{"formula": "otherwise H-terminated Si(001)-(2×1) with rebonded SB steps", "case": "reaction GaCl3(g) → GaCl2* + Cl* (dissociative adsorption) at the two atoms of the upper terrace's last dimer (bare Si and bare Si), 4.73 nm² cell", "xc": "r2SCAN+rVV10", "new Ga-Si bond length in the product [Å]": 2.37, "new Cl-Si bond length in the product [Å]": 2.12}